Computed values

[transition-state theory on HSE06-D3(BJ)//r²SCAN+rVV10 with a ωB97M-V cluster correction] α-cristobalite SiO2(101) with 4.9 Si-CH3 per nm², etch step (*O)3Si(CH3) + HCl(g) → (*O)3SiCl + CH4(g) (HCl replacing CH3), 1.63 nm² cell (remark: r2SCAN+rVV10 missed its lab check on barriers): log10 of the rate of crossing the barrier in s⁻¹ (from the gas at 1 Torr, per free site, 25 °C) = -28.9, log10 of the rate of crossing the barrier in s⁻¹ (from the gas at 1 Torr, per free site, 250 °C) = -15.3, log10 of the rate of crossing the barrier in s⁻¹ (from the gas at 1 Torr, per free site, 600 °C) = -8.0, log10 of the rate constant of crossing the barrier in s⁻¹ (from the adsorbed state, 25 °C) = -23.8, log10 of the rate constant of crossing the barrier in s⁻¹ (from the adsorbed state, 250 °C) = -8.4, log10 of the rate constant of crossing the barrier in s⁻¹ (from the adsorbed state, 600 °C) = -0.2
[transition-state theory on HSE06-D3(BJ)//r²SCAN+rVV10] clean Si(001)-2×1, strained by −1.5% in its plane, reaction SiH2Cl2(g) → SiH2Cl* + Cl* (dissociative adsorption; the two halves go to the two atoms of one dimer) at whichever two nearby dimer atoms give the lowest path (bare Si and bare Si), 2.29 nm² cell (remark: r2SCAN+rVV10 missed its lab check on barriers): log10 of the rate of crossing the barrier in s⁻¹ (from the gas at 1 Torr, per free site, 400 °C) = 4.3, log10 of the rate of crossing the barrier in s⁻¹ (from the gas at 1 Torr, per free site, 600 °C) = 3.6, log10 of the rate of crossing the barrier in s⁻¹ (from the gas at 1 Torr, per free site, 800 °C) = 3.2, log10 of the rate of crossing the barrier in s⁻¹ (from the gas at 1 Torr, per free site, 1000 °C) = 3.0, log10 of the rate constant of crossing the barrier in s⁻¹ (from the adsorbed state, 400 °C) = 11.3, log10 of the rate constant of crossing the barrier in s⁻¹ (from the adsorbed state, 600 °C) = 11.4
[transition-state theory on HSE06-D3(BJ)//r²SCAN+rVV10] (OH + H)/Si0.5Ge0.5(100) (one Si–OH and one Ge–H per dimer, alternate sides of the row), etch step (*Ge)(*GeH)(*Si)Si(OH) + H2O(g) → (*Ge)(*Si)Si(OH)2 + *GeH2 (H2O breaking the Si-Ge dimer bond), at the Si that starts bonded to O at 1.66, Si at 2.36, Ge at 2.40 and Ge at 2.46 Å, whose 2.46 Å bond breaks, 1.22 nm² cell (remark: r2SCAN+rVV10 missed its lab check on barriers; one random arrangement of the alloy): log10 of the rate of crossing the barrier in s⁻¹ (from the gas at 1 Torr, per free site, 25 °C) = -11.5, log10 of the rate of crossing the barrier in s⁻¹ (from the gas at 1 Torr, per free site, 250 °C) = -5.5, log10 of the rate of crossing the barrier in s⁻¹ (from the gas at 1 Torr, per free site, 600 °C) = -2.2, log10 of the rate constant of crossing the barrier in s⁻¹ (from the adsorbed state, 25 °C) = -11.1, log10 of the rate constant of crossing the barrier in s⁻¹ (from the adsorbed state, 250 °C) = -1.2, log10 of the rate constant of crossing the barrier in s⁻¹ (from the adsorbed state, 600 °C) = 4.1